1. monoclinic Li2O2 [C2/m]: DFT-r2SCAN heat of formation -1.50 eV atom⁻¹ [lab value: Li2O2 (P63/mmc): formation enthalpy = -636 kJ/mol (298 K)]
2. tetragonal Al3CuP2Se2 [P-4m2]: r2SCAN+rVV10 heat of formation -0.73 eV atom⁻¹